Simulation summary

rhombohedral Pb3GeS3Se [#160], using the Pb3SnS3Se cell parameters by DFT-PBEsol -> electron effective mass 0.16 mₑ
tetragonal copper zinc titanium selenide (Cu2ZnTiSe4) [#121] by SCAN+rVV10 -> electron effective mass 1.16 mₑ
Pb2Sn2HgS5 [Cm], +0.5% biaxial strain in the (001) plane by DFT-PBEsol -> electron effective mass 0.26 mₑ
tetragonal strontium zirconium nitride (SrZrN2) [#122], at 3 gigapascals by DFT-r2SCAN -> electron effective mass 0.63 mₑ
rhombohedral lanthanum tin niobium oxide (LaSn2NbO6) [#148] by LAK -> electron effective mass 0.96 mₑ
orthorhombic barium tin oxide (Ba3SnO4) [#38] by WC -> electron effective mass 1.12 mₑ
monoclinic lithium chromium sulfide (LiCrS2) [#12] by LAK -> electron effective mass 0.77 mₑ
monoclinic barium calcium oxide (BaCa5O6) [#12] by DFT-PBEsol (remark: doubtful) -> electron effective mass 0.54 mₑ